Compound, Symmetry, Method, Calculated band gap [eV]
CSe2, #136, r²SCAN0, 4.17
HfSn2Se3S3, #146, HSE06+D3(BJ), 1.14